{"compound": "Dy2CdTe4", "space_group": "Fd-3m", "method": "r²SCAN+rVV10", "density [g/cm³]": 6.44, "energy above competing phases [meV/atom]": 22}